DFT results

Q: What does HSE06 give for a defect pair of the carbon interstitial and a substitutional aluminum atom (C_i–Al_Si) in diamond cubic Si (charge 0, spin 1/2, about C2v symmetry, nucleus: Si with 4 Si at 2.36 to 2.37 Å, 4.95 Å from the atom with the most spin, mean of 4 alike) (remark: the isotropic part lacks core polarization)?
A: The principal ²⁹Si hyperfine value (smallest in size) is -4.17 MHz, the principal ²⁹Si hyperfine value (middle in size) is -4.35 MHz and the principal ²⁹Si hyperfine value (largest in size) is -4.88 MHz.